B1WC predicts that a neutral vacant phosphorus site (site 2 of 2) in orthorhombic In2Ga2P3As (Amm2) (supercell size: 32 atoms) (remark: doubtful) has a net spin magnetization integrated over the cell of 0.500 μB and a maximum atom-resolved spin moment of 0.067 μB. HSEsol predicts that a (0 1 0)-oriented monoclinic Ca2Ga3Al surface (Cm) (4.5 Å thin film) (remark: doubtful) has a density of states within about 0.2 eV of the Fermi energy of 0.686 states/eV per atom. r2SCAN meta-GGA gives neutral hydrogen in an interstitial position in triclinic LaNiCu11 (P-1) (26-atom cell, chemical potentials of the pure elements) a ΔE_f of 0.1 eV. r2SCAN meta-GGA gives a (0 1 0)-oriented monoclinic VMoAs4 surface (Cm) (6.5 Å thin film) an average nearest-neighbor distance of 2.489 angstrom, a film thickness measured between the outermost atomic centers of 5.257 angstrom and a separation of the closest pair of atoms of 2.399 angstrom. r2SCAN meta-GGA predicts that monoclinic Y2NiF8 (C2/m) has a cell volume per atom of 13 A^3/atom. r²SCAN+rVV10 gives a (001) film of PbCl2 (about 9 Å thick, with F for the outermost Cl) an ionisation energy of 6.7 eV. rVV10 predicts that monoclinic Zr2TiS2Se4 (C2/m) has a cell volume per atom of 24 A^3/atom. HISS predicts that a (0 0 1)-oriented tetragonal NbMn4P2 surface (P42/mnm) (5.4 Å thin film) has a density of states within about 0.4 eV of the Fermi energy of 0.377 states/eV per atom.